Computed values

calcia by G0W0 from r2SCAN, before the exciton -> one-shot GW bandgap before subtracting the exciton binding energy 6.45 eV
disodium oxalate [P2_1/c] by G0W0 from r2SCAN, before the exciton -> one-shot GW bandgap before subtracting the exciton binding energy 7.54 eV
Tl2Sr11Zn23O36 (thallium strontium zinc oxide) [P1] by G0W0 from r2SCAN, before the exciton -> one-shot GW bandgap before subtracting the exciton binding energy 2.75 eV
inverse spinel cadmium orthostannate [Imma] by G0W0 from r2SCAN, before the exciton -> one-shot GW bandgap before subtracting the exciton binding energy 2.04 eV
Ba2SnS4 [P21/c] by G0W0 from r2SCAN, before the exciton -> one-shot GW bandgap before subtracting the exciton binding energy 3.57 eV
Sn2(AsO4)(PO4)(OH)2·2H2O [P1] by G0W0 from r2SCAN, before the exciton -> one-shot GW bandgap before subtracting the exciton binding energy 6.78 eV
F5KO4W2 [P2/c] by G0W0 from r2SCAN, before the exciton -> one-shot GW bandgap before subtracting the exciton binding energy 5.55 eV
NdO6SbTi [P-1] by G0W0 from r2SCAN, before the exciton (remark: 4f levels left out) -> one-shot GW bandgap before subtracting the exciton binding energy 4.72 eV
CdGa2P4Si [I-42m] by G0W0 from r2SCAN, before the exciton -> one-shot GW bandgap before subtracting the exciton binding energy 2.27 eV
ordered Hf0.5Zr0.5NI0.5Br0.5 [P2_1/m] by G0W0 from r2SCAN, before the exciton -> one-shot GW bandgap before subtracting the exciton binding energy 3.22 eV